DFT results

magnesium oxide | HSE | computed direct band gap: 6.500 eV; vs experiment: band gap 7.6 eV